DFT results

vacancy-ordered double perovskite Rb2SeBr6 [Fm-3m] was studied in PET-MAD-S 1.6 (machine-learned potential), where its formation energy equals -1.2 eV per atom.
Within r2SCAN, Sc2Te2O6ClF [Pm] (remark: doubtful: two programs disagree under PBEsol) is found to have a formation energy of -2.3 eV per atom.
cobalt monoboride (CoB) [I4_1/amd] was studied in PBEsol, where its formation energy equals -0.4 eV per atom.
Au2GeO3 [Cc] was studied in PBEsol, where its formation energy equals -0.6 eV per atom.
Within r2SCAN, Ag2RhCu [P4mm] is found to have a formation energy of 0.1 eV per atom.
LuTi2Al2Ga2 [Imm2] was studied in PBEsol, where its formation energy equals -0.5 eV per atom.
Al3BN2Sb2 [P3m1] was studied in r2SCAN, where its formation energy equals -0.3 eV per atom.
Hf2TaIn [P4/mmm] was studied in RPA@r2SCAN, where its formation energy equals -0.1 eV per atom.
TiTaNbRh [F-43m] was studied in HSE06 (remark: doubtful: it includes the strain energy of another functional's geometry), where its formation energy equals -0.4 eV per atom.
Zr6Si2P [P-62m] was studied in HSE06, where its formation energy equals -1.0 eV per atom.
Within N12, Cs2NiPdCoS4 [C2/m] is found to have a formation energy of -0.7 eV per atom.
Within r2SCAN, LiIrS2 [P6_3/mmc] is found to have a formation energy of -0.8 eV per atom.